Simulation summary

formula & symmetry & system & theory & remark & result \\
\hline
CaMnRuSi2 & I-4m2 & (100) surface, 6.0 Å film & PBEsol & - & electronic DOS in a window of about ±0.2 eV centered on the Fermi energy 0.641 states/eV per atom; max. atomic spin moment m_s 3.071 μ_B \\
Ga2In2AgLi2NaS8 & C2, monoclinic & - & r2SCAN & - & mean atomic volume 22.8 A^3/atom \\
ZrFeNiSi2 & I-4m2 & neutral Fe vacancy, 25-atom cell & r2SCAN-L & - & electronic DOS in a window of about ±0.4 eV centered on the Fermi energy 0.561 states/eV per atom \\
Ag5CdY3Sr6 & Cmmm, orthorhombic & near configuration & PBEsol & - & electronic DOS in a window of about ±0.4 eV centered on the Fermi energy 0.936 states/eV per atom \\
ordered Zr0.5Ti0.5Te2 & P2/m, monoclinic & neutral titanium vacancy (V_Ti), 48 atoms per supercell, pure elements as reference & mBEEF & doubtful: it includes the strain energy of another functional's geometry & defect formation energy 3.96 eV \\
Mo3Ta3CN3 & P4mm, tetragonal & - & r2SCAN+SOC & - & electronic DOS in a window of about ±0.4 eV centered on the Fermi energy 0.380 states/eV per atom \\
Ta4Sr3O12 & Im-3, cubic & neutral boron at an interstitial site (B_i), 38 atoms per supercell, pure elements as reference & SevenNet-0 (machine-learned potential) & doubtful & defect formation energy 3.17 eV \\
In2Hf5 & P-1, triclinic & zinc incorporated on the indium sublattice (Zn_In), 1/8 substitution & PBEsol & - & length of lattice vector a 3.113 angstrom; b-axis lattice constant 6.863 angstrom; unit-cell parameter c 7.638 angstrom; average nearest-neighbor distance at the 12-coordinate dopant site 3.077 angstrom; volumetric strain based on volume per atom -1.004 % \\
RhMnP & Pnma, orthorhombic & - & HSE06 & - & electronic DOS in a window of about ±0.4 eV centered on the Fermi energy 0.267 states/eV per atom; spin polarization around the Fermi energy -5.28 %; max. atomic spin moment m_s 3.827 μ_B \\
ordered Cd0.5Hg0.25Zn0.25Se & P-4m2, tetragonal & neutral zinc vacancy (V_Zn), 32-atom supercell & r2SCAN & - & mean outward displacement of first-shell atoms from the defect site -0.068 angstrom; displacement d_max of the most displaced host atom 0.094 angstrom \\
PtNi2F8 & C2/m, monoclinic & - & r2SCAN+rVV10 & not the ground state & mean atomic volume 11.5 A^3/atom \\
WMoTl2BaO8 & R3m, rhombohedral & - & HSE06 & - & calculated electronic band gap 5.08 eV \\
Ba3ZrTi2O9 & Amm2 & F substituting for O (next to 1 Ti), 1 in 18 & N12-SX & - & calculated largest E_g near the Fermi energy 3.411 eV; calculated energy of the lowest unoccupied state relative to the highest occupied state 0.000 eV \\
SnPb6S3Se4 & P1, triclinic & neutral sulfur on the lead site (S_Pb) (site 1 of 6), 28 atoms per supercell, pure elements as reference & HSE06 & doubtful: it includes the strain energy of another functional's geometry & defect formation energy 2.36 eV \\
Ni7Cr & Fm-3m, cubic & cobalt incorporated on the nickel sublattice (Co_Ni) (next to 12 Ni), 1/28 substitution & PET-OMat-S (machine-learned potential) & - & substitution energy E_sub -0.02 eV \\
Zr2C & - & (001) film, about 9 Å thick & r2SCAN & - & calculated electronic band gap 0.00 eV \\
Mo6Ta2Ti & P-31m, trigonal & - & PBEsol & without LO-TO splitting & highest phonon wavenumber at q = 0 (without LO–TO splitting) 260 cm^-1 \\
UAsS & P4/nmm, tetragonal & (100) facet, 9.5 Å thin film & PBEsol & - & magnetic moment 0.75 Bohr magnetons per atom \\
Co2TiO4 (dicobalt titanate) & Imma, orthorhombic & - & GW (G₀W₀@r2SCAN) & not the ground state & calculated largest E_g near the Fermi energy 1.534 eV; calculated energy of the lowest unoccupied state relative to the highest occupied state 1.534 eV \\
GaTaO4 (gallium orthotantalate) & Pnc2, orthorhombic & (110) facet, 8.5 Å thin film & HISS & - & calculated E_g^dir 5.911 eV \\
PtIr4V5 & P4/mmm, tetragonal & (101) facet, 10.7 Å thin film & PBEsol & - & work function Φ 4.42 eV \\
ordered InP0.5As0.5 & Pmc21, orthorhombic & (010) facet, 21.9 Å thin film & optB86b-vdW & - & ionization energy 5.00 eV \\
AgAu6Mg & P-6m2, hexagonal & - & MS2 & - & electronic DOS in a window of about ±0.4 eV centered on the Fermi energy 0.306 states/eV per atom \\
ordered Ga0.25Al1.75NP & Cm, monoclinic & neutral nitrogen vacancy (V_N) (site 1 of 4), 48-atom supercell & r2SCAN & doubtful: the moment doesn't fit the electron count, so bands are partly filled on this k-mesh & calculated energy of the lowest unoccupied state relative to the highest occupied state 0.000 eV \\